Computed values

compound; system; theory; remark; coadsorption energy E_coads of both reactant molecules (negative = bound) [eV]; E(separated products) − E(separated reactants) [eV]; adsorbed product complex energy with respect to the isolated reactants [eV]
α-cristobalite SiO2(101) with a surface Si-CH3 density of 4.9 nm⁻²; etch step (*O)3Si(CH3) + HF(g) + NH3(g) → (*O)2SiF(CH3) + *OH + NH3(g) (HF breaking the Si-O back bond, with NH3 as the proton's relay), 1.63 nm² slab model; HSE06-D3(BJ)//r²SCAN+rVV10 with a CCSD(T) cluster correction; not checked against measurements; -0.85; 0.13; 0.00